DFT results

Compound	System	Method	Remark	Result
BuSH adsorbed on α-quartz SiO2(0001) with 9.7 geminal silanols per nm²	coverage 0.70 per nm², intact	r2SCAN+rVV10	-	shortest hydrogen bond donated by surface O-H groups, H···S distance 2.13 Å
H2O adsorbed on the clean β-Si3N4(0001) surface	0.67 intact molecules per nm²	r2SCAN+rVV10	the search probably missed a loosely bound state; the surface is metastable, as it has a lower form; at best metastable, as a reacted form is lower in r2SCAN+rVV10	length of the shortest O-H···N H-bond, measured from the adsorbate H atom to the acceptor 2.01 Å; largest adsorption-induced change in O-H bond length 0.011 Å
SiMe3(NHSiMe3) adsorbed on Si(100)-(2×1), with one OH and one H on each dimer, and every OH on the same side of the row	0.85 intact molecules per nm²	r2SCAN+rVV10	-	shortest hydrogen bond donated by surface O-H groups, H···N distance 1.79 Å; largest adsorption-induced change in Si-N bond length 0.025 Å; largest adsorption-induced change in N-H bond length 0.011 Å; largest adsorption-induced change in Si-C bond length -0.010 Å
HCl adsorbed on chlorinated α-Al2O3(0001), with 5.1 terminal Cl and 5.1 bridging OH per nm²	0.73 intact molecules per nm²	r2SCAN+rVV10	-	shortest H···acceptor distance in an Cl-H···Cl hydrogen bond from the adsorbate 2.10 Å; largest adsorption-induced change in Cl-H bond length 0.027 Å